DFT results

- Ru5Si3 [Cmmm, No. 65]: PBEsol density of states within about 0.2 eV of the Fermi level 0.701 states/eV per atom, spin polarisation near the Fermi level -32.86 %, largest spin moment on one atom 0.635 μB
- HfS [P63/mmc, No. 194]: HSE06 elastic constant C13 94.45 GPa, elastic constant C33 320.2 GPa, elastic constant C44 171.5 GPa, Poisson's ratio (Hill average) 0.215, longitudinal speed of sound in a polycrystal 5.474 km/s, transverse speed of sound in a polycrystal 3.296 km/s
- InNbScC [P-3m1, No. 164]: PBEsol bulk modulus 123 GPa
- C4H4N8O2 [P21/c, No. 14], at 4.5 GPa: r2SCAN+D3(BJ) (remark: without LO-TO splitting) top optical phonon 3355 cm-1
- Hg2Cd4SeTe5 [Cm, No. 8], at 2 GPa: WC calculated band gap 0.2 eV
- PbCo2Fe [Fm-3m, No. 225]: HSE06 net moment 1.6 μB/atom
- Al4Co2AgRu [I4/mmm, No. 139]: r²SCAN density of states within about 0.2 eV of the Fermi level 0.335 states/eV per atom, shear modulus (Hill average) 101.7 GPa, Young's modulus (Hill average) 256.9 GPa, elastic constant C11 312.5 GPa, elastic constant C12 104.8 GPa, elastic constant C13 138.7 GPa
- Pt3TcO6 [Cmmm, No. 65], -3% biaxial strain in the (010) plane: HSE06 calculated band gap 0.0 eV
- SnCr6P [Pm-3, No. 200]: PBEsol+DMFT largest lasting moment of a d shell in the paramagnet 0.210 μB, largest instantaneous moment of a d shell 1.954 μB, mass enhancement of the quasiparticles 1.289
- TlPtF3 [Pm-3m]: PBEsol Poisson's ratio (Hill average) 0.441, longitudinal speed of sound in a polycrystal 3.349 km/s, transverse speed of sound in a polycrystal 1.090 km/s, elastic Debye temperature 146.5 K
- Sr2TaO4 [I4/mmm]: rSCAN (remark: doubtful: it includes the strain energy of another functional's geometry) energy of formation -3.1 eV/atom
- CsRbRhCl4Br2 [I-4m2]: PET-OMat-S (machine-learned potential) bulk modulus 10 GPa
- PdSi4 [Ccce, No. 68]: PBEsol volume 15 Å³/atom
- C5H5BO4 [P21/c], +1.2% biaxial strain in the (001) plane: vdW-DF mean electron mass 6.22 m_e
- CSe2 [P42/mnm]: HSE06+D3 calculated band gap 3.3 eV
- AgCo2Zr2 [P4/mbm, No. 127]: r²SCAN bulk modulus 146 GPa